crystal & space group & functional & remark & result \\
\hline
Rb4CaCd3F12 & Im-3m & r²SCAN & - & energy separation ΔE to the next valence band 0.57 eV \\
TiVIr2 & Cmcm & r²SCAN & - & B_0 253 GPa \\
BaPd2GaAl2 & Cmcm & r²SCAN & - & interband part of Im ε(ω) at a photon energy of 0.5 eV 70; interband part of Im ε(ω) at a photon energy of 0.75 eV 44; interband part of Im ε(ω) at a photon energy of 1 eV 29; interband part of Im ε(ω) at a photon energy of 1.25 eV 23; interband part of Im ε(ω) at a photon energy of 1.5 eV 19; interband part of Im ε(ω) at a photon energy of 2 eV 19 \\
MnNa2Si2O6 & Pnnm, No. 58 & r2SCAN+U shifted to the HSE06 gap & - & static refractive index n(0) 1.62; ion-clamped dielectric constant 2.62; index of refraction at 589 nm 1.63; double refraction at long wavelengths 0.005; birefringence value (Δn) at λ = 589 nm 0.006; Abbe's number 57 \\
Pt3PdNi4 & P4/mmm, No. 123 & r²SCAN & - & interband part of Im ε(ω) at a photon energy of 0.5 eV 106; interband part of Im ε(ω) at a photon energy of 0.75 eV 55; interband part of Im ε(ω) at a photon energy of 1 eV 38; interband part of Im ε(ω) at a photon energy of 1.25 eV 32; interband part of Im ε(ω) at a photon energy of 1.5 eV 24; interband part of Im ε(ω) at a photon energy of 2 eV 17 \\
ErDy2Tl3Te6 & C2/m, No. 12 & r2SCAN+rVV10 & - & E_form -1.23 eV/atom \\
AlGa2Ir3 & P4/mmm, No. 123 & r²SCAN & - & mean atomic volume 13.7 Å3/atom \\
La3Ca2Si3O13 & P63/m, No. 176 & r²SCAN & - & fully spin-polarised energy range at the top of the valence band 0.03 eV; fully spin-polarised energy range at the bottom of the conduction band 5.26 eV \\
C18H15Br2Sb & Fdd2, No. 43 & r2SCAN+rVV10 & - & per-atom electron population of the occupied Br(4p) states 5.5; centre of gravity of the occupied Br 4p states with respect to the top of the valence band -0.95 eV \\
Zr5Te6 & P-3m1, No. 164 & r2SCAN+rVV10 & metallic, and in good metals electrons carry most of the heat & bulk-to-shear modulus ratio 1.66; longitudinal wave speed c_L 4.44 km s⁻¹; transverse sound velocity 2.57 km s⁻¹; Debye sound velocity v_D 2.85 km s⁻¹; Debye temperature (Θ_D) 287 K; minimum phonon thermal conductivity 0.61 W m⁻¹ K⁻¹ \\
Pt6Co5Cr & Immm, No. 71 & r²SCAN & - & Cr local moment -3.01 μB \\
UPdPbO6 & P-31c, No. 163 & r²SCAN & - & NN Pd–O separation 2.01 Å; NN U–O separation 2.09 Å; NN Pb–O separation 2.52 Å \\